Calculated properties

O8W2Zr (P-3m1, #164) | r2SCAN+rVV10 | max. Gamma-point phonon frequency (incl. LO/TO splitting) 1048 cm^-1 | out-of-plane ε_0 6.22